First-principles data

## LiY5S8 (I-4, no. 82)
PBEsol results
bulk modulus: 80 GPa

## Zn2SnRb2Te4 (C2/m, no. 12)
PBEsol results
bulk modulus: 23 GPa

## MoW2TaP4 (Amm2, no. 38)
PBEsol results
bulk modulus: 242 GPa

## Co2ZrGe2 (I4/mmm)
LDA results
bulk modulus: 188 GPa

## Zr2Co2BiSb (P-4m2), 1 + 1 superlattice
vdW-DF2 results
bulk modulus: 104 GPa

## GaZn2LiS4 (I-42m, no. 121)
HSE06 results
bulk modulus: 61 GPa

## PtNiCo2La2As4 (C222, no. 21)
r²SCAN results
remark: doubtful
bulk modulus: 103 GPa

## AgMg2Sb (Fm-3m, no. 225)
PBEsol results
bulk modulus: 57 GPa

## Mg2HgS2Te (P3m1, no. 156)
PET-MAD-S 1.6 (machine-learned potential) results
bulk modulus: 48 GPa

## Al4Pd2Ir (Cmmm, no. 65)
PET-OMat-S (machine-learned potential) results
bulk modulus: 144 GPa

## Al2Cu4Y (I4/mmm, no. 139)
PBEsol results
bulk modulus: 121 GPa

## MoMg3As4 (Pmn21, no. 31)
PET-OMAD-S (machine-learned potential) results
bulk modulus: 48 GPa

## Zn3HgBe2Te6 (P3m1, no. 156)
PBEsol results
bulk modulus: 51 GPa

## AlHg2CuSe4 (I-42m, no. 121)
PBEsol results
bulk modulus: 61 GPa

## HfTaC2 (R3m, no. 160)
PBEsol results
bulk modulus: 277 GPa

## MnLiCsTe2 (I-4m2, no. 119)
SevenNet-0 (machine-learned potential) results
remark: not the ground state
bulk modulus: 18 GPa